Computed values

## Rb2MoWCl12 [R-3m]
MGGAC results
spin polarisation near the Fermi level: 89.91 %
largest spin moment on one atom: 1.288 μB

## K6OSe2 [P-3m1]
LDA results
hole mass (harmonic mean over directions): 1.059 m_e
median energy of the optical transitions: 5.022 eV

## Ca2N2Br [C2/c], -0.5% biaxial strain in the (010) plane
PBEsol results
remark: doubtful: the average over energy may be far from the value at the Fermi level itself, and can even change the other way
density of states within about 0.2 eV of the Fermi level: 0.410 states/eV per atom

## NbRu2Cu [P4/mmm]
SCAN+rVV10 results
density of states within about 0.2 eV of the Fermi level: 0.849 states/eV per atom
mean Fermi velocity: 3.683 10⁵ m/s

## PrCoC2 [Cc]
LDA+U results
density of states within about 0.2 eV of the Fermi level: 0.293 states/eV per atom
spin polarisation near the Fermi level: 7.98 %
largest spin moment on one atom: 1.927 μB

## BaSrGeAs2 [P2_1]
r²SCAN0 results
calculated band gap: 1.64 eV

## LaRuPbSi [P2_1/m], uniaxial strain ∥ [010]: -1%
optB88-vdW results
density of states within about 0.2 eV of the Fermi level: 0.421 states/eV per atom

## Si2C3 [R3m]
GFN1-xTB (tight binding) results
remark: doubtful: it relaxed to a cell whose proportions differ from the given one's by over 8%
volume: 10.5 Å³/atom

## HfZr3Sn2As2 [P3m1]
PBEsol results
lowest optical phonon at the zone centre (negative if imaginary): 73.14 cm⁻¹

## In2ZnSiO4 [C2/m], +1.5% biaxial strain parallel to (001)
SCAN+rVV10 results
density of states within about 0.2 eV of the Fermi level: 0.024 states/eV per atom

## In3Al2P2N2As [Pm], uniaxial ε_[001] = +3%, ε⊥ = 0
HSE06 results
remark: doubtful: the k-points may have missed a band edge, or a crossing of bands
calculated smallest direct gap: 0.169 eV

## Ba3ScPt4 [P4/mmm]
PBEsol results
bulk modulus: 70 GPa

## SrCd5Se6 [C2/m]
HSE06 results
density: 6.402 g/cm³
mean distance to the nearest neighbour: 2.789 Å
lattice constant a: 7.086 Å
lattice constant b: 12.30 Å
lattice constant c: 7.084 Å
β of the conventional cell: 109.2 °

## TaPt2 [Fd-3m]
LDA results
remark: doubtful: it includes the strain energy of another functional's geometry
formation energy: -0.25 eV/atom

## K4Ta3NbO12 [Im-3m], -2% biaxial strain parallel to (111)
MACE-MPA-0 (machine-learned potential) results
energy relative to the unstrained cell: 10.70 meV/atom
mean in-plane stress, positive in tension: -6.616 GPa

## Ca2TiO4 [P4122], +1.5% uniaxial strain along [001], other dimensions held
HSE06 results
calculated smallest direct gap: 4.913 eV
energy relative to the unstrained cell: 0.890 meV/atom
uniaxial stress, positive in tension: 1.861 GPa